First-principles data

r²SCAN+rVV10 run on amorphous sp²-BN, one H2 molecule, saddle-point configuration at one amorphous cell's B7N7 ring bottleneck, nearest atom 1.66 Å from the center in the gas-free matrix, minimum penetrant–matrix distance H–N 1.98 Å (remark: the glass is a bond-switching model; bonds of the glass change; for the intact gas, which may also react with the glass) finished: harmonic wavenumber of the guest with the glass held still (highest mode) = 4350 cm-1, harmonic wavenumber of the guest with the glass held still (2nd highest mode) = 1020 cm-1, harmonic wavenumber of the guest with the glass held still (3rd highest mode) = 620 cm-1, harmonic wavenumber of the guest with the glass held still (4th highest mode) = 550 cm-1, harmonic wavenumber of the guest with the glass held still (5th highest mode) = 370 cm-1
r²SCAN+rVV10 run on low-k organosilicate glass (SiCOH) with a 1:3 CH3:Si ratio (Si₃₀C₁₀O₅₅H₃₀ supercell), one CO2 molecule, single-cell bottleneck, center-to-nearest-atom distance 2.36 Å in the pristine glass, closest approach 2.35 Å between O and H, evaluated at the transition state (remark: the glass is a bond-switching model; one of the path's saddles is unconfirmed, so the barrier may be too low) finished: harmonic wavenumber of the guest with the glass held still (highest mode) = 2420 cm-1, harmonic wavenumber of the guest with the glass held still (2nd highest mode) = 1360 cm-1, harmonic wavenumber of the guest with the glass held still (3rd highest mode) = 630 cm-1, harmonic wavenumber of the guest with the glass held still (4th highest mode) = 620 cm-1, harmonic wavenumber of the guest with the glass held still (5th highest mode) = 220 cm-1, harmonic wavenumber of the guest with the glass held still (6th highest mode) = 170 cm-1
r²SCAN+rVV10 run on non-crystalline SiCN hydrogenated to 21 at.% H (cell formula Si₄₆N₃₂C₂₆H₂₈), one NH3 molecule, solute at rest in its lowest-energy site in one amorphous cell, centred 2.33 Å from the nearest atom of the solute-free host, minimum solute–host separation r(N–H) = 2.18 Å (remark: the glass is a bond-switching model; for the intact gas, which may also react with the glass) finished: harmonic wavenumber of the guest with the glass held still (7th highest mode) = 290 cm-1, harmonic wavenumber of the guest with the glass held still (8th highest mode) = 260 cm-1, harmonic wavenumber of the guest with the glass held still (9th highest mode) = 160 cm-1, harmonic wavenumber of the guest with the glass held still (10th highest mode) = 110 cm-1
r²SCAN+rVV10 run on P-doped amorphous SiO2 (PSG) with eight Si atoms for every P atom (simulation cell Si₃₂P₄O₇₄), one Ar atom, saddle-point configuration at one model cell's migration bottleneck, inside a ring containing 7 Si, 2 P and 9 O, centre 1.83 Å from the nearest atom of the guest-free glass, minimum guest–host distance 2.58 Å (Ar–O) (remark: the glass is a bond-switching model) finished: harmonic wavenumber of the guest with the glass held still (highest mode) = 260 cm-1, harmonic wavenumber of the guest with the glass held still (2nd highest mode) = 150 cm-1